First-principles data

LAK with a full core hole on r2SCAN geometries gives an O atom (neighbours Zn at 1.99 Å (which has 5 O), In at 2.15 Å (6 O), In at 2.18 Å (5 O), Zn at 2.50 Å (5 O)) in a-InGaZnO4 (cooling rate 270 K/ps) (defect-free, quenched sample 2, 1 eV broadening, energy scale calibrated to ZnO's measured peak) (remark: such values missed their lab check; a learned potential made the glass) a rising-edge energy at 0.25 Mb in the O K-edge absorption spectrum of 531.20 eV, an O K-edge absorption centroid position in the 528–548 eV window of 538.03 eV, a location of the 1st of 4 maxima in the O K-edge absorption cross-section of 532.8 eV, an O K-edge XAS peak position (peak 2 of 4) of 537.4 eV, an energy of the 3rd of 4 peaks in the O K-edge XAS spectrum of 541.7 eV and a photon energy of the 4th of 4 absorption maxima at the oxygen K edge of 544.6 eV.